Computed values

With PET-OMAD-S (machine-learned potential), we obtain for AlRu₂Ge [P4/mmm, #123] (remark: doubtful: the cell and its end members may not have kept one structure) a RuAl–RuGe mixing energy (Pm-3m endmembers as reference) of -55.46 meV atom⁻¹.